Simulation summary

Q: What does PET-OMat-S (machine-learned potential) give for Cr3Fe (Cmcm)?
A: The G_Hill is 93.83 GPa, the aggregate Young's modulus Y (VRH) is 240.2 GPa, the Poisson's ratio (Hill) is 0.280, the longitudinal sound speed in the polycrystalline material is 6.317 km/s, the transverse sound velocity v_t of the polycrystalline aggregate is 3.493 km/s and the Θ_D (elastic) is 514.3 K.

Task: estimate the DFT (LDA) result for Bi₂Se₂Te (Pm).
Answer: G_Hill 24.94 GPa, aggregate Young's modulus Y (VRH) 62.42 GPa and Poisson's ratio (Hill) 0.251

Task: estimate the PET-OMat-S (machine-learned potential) result for FeRuP₂ (P2₁/m).
Answer: G_Hill 104.3 GPa, aggregate Young's modulus Y (VRH) 266.8 GPa, Poisson's ratio (Hill) 0.279, longitudinal sound speed in the polycrystalline material 6.835 km/s, transverse sound velocity v_t of the polycrystalline aggregate 3.786 km/s and Θ_D (elastic) 541.3 K

Task: estimate the PET-OMAD-S (machine-learned potential) result for Sn2Zn3Se2Te3 (C2/m).
Answer: G_Hill 22.81 GPa, aggregate Young's modulus Y (VRH) 59.59 GPa, Poisson's ratio (Hill) 0.306, longitudinal sound speed in the polycrystalline material 3.483 km/s, transverse sound velocity v_t of the polycrystalline aggregate 1.842 km/s and Θ_D (elastic) 212.3 K

Task: estimate the PET-OMat-S (machine-learned potential) result for Au₂Pd₄PtNi (I4/mmm).
Answer: G_Hill 42.95 GPa, aggregate Young's modulus Y (VRH) 118.6 GPa, elastic stiffness c11 198.5 GPa, elastic stiffness c12 145.1 GPa, elastic stiffness c13 151.8 GPa and elastic stiffness c33 199.4 GPa

Task: estimate the PET-OMAD-S (machine-learned potential) result for Cd3PtAu2 (P4/mmm).
Answer: G_Hill 28.35 GPa, aggregate Young's modulus Y (VRH) 78.93 GPa, elastic stiffness c11 150.2 GPa, elastic stiffness c12 99.05 GPa, elastic stiffness c13 114.0 GPa and elastic stiffness c33 146.6 GPa

Task: estimate the PET-OMat-S (machine-learned potential) result for Co₂MgCa₂ (Immm) (with the lattice vectors of Ca₂MgRh₂).
Answer: G_Hill 20.48 GPa, aggregate Young's modulus Y (VRH) 50.90 GPa, Poisson's ratio (Hill) 0.243, longitudinal sound speed in the polycrystalline material 4.221 km/s, transverse sound velocity v_t of the polycrystalline aggregate 2.461 km/s and Θ_D (elastic) 290.8 K

Task: estimate the SevenNet-0 (machine-learned potential) result for In₄BaGeSi₂ (P4/mmm) (with the lattice vectors of BaMg₄GeSi₂).
Answer: G_Hill 3.45 GPa, aggregate Young's modulus Y (VRH) 10.21 GPa, elastic stiffness c11 90.96 GPa, elastic stiffness c12 74.44 GPa, elastic stiffness c13 81.35 GPa and elastic stiffness c33 82.56 GPa